Simulation summary

r2SCAN's bands with HSE06's correction to the gap (without spin-orbit coupling) predicts that CaMg15Si8 in F-43m (temperature: 300, doping: 20) has a calculated band gap of the bands used, negative for an overlap of 0.69 eV.
DFT (r2SCAN) predicts that the (10-11) Cr2Zn surface in P-3m1 has a surface energy of 1.55 J/m2.
DFT (r2SCAN) predicts that the (0001) ordered Ta0.25Nb0.75BeB surface in P-6m2 has a surface energy of 3.91 J/m2.
r2SCAN+rVV10 gives ordered InSb0.5As0.5 in P3m1 a net moment of 0.00 μB/atom.